r2SCAN+rVV10 run on bare Ge(001)-2×1 surface, reaction B(CH3)3(g) → B(CH3)2* + CH3* (dissociative adsorption; the two halves go to the two atoms of one dimer) at whichever two nearby dimer atoms give the lowest path (bare Ge and bare Ge), 2.56 nm² slab cell finished: r(B-Ge), bond formed, in the product geometry = 2.07 angstrom, r(C-Ge), bond formed, in the product geometry = 1.97 angstrom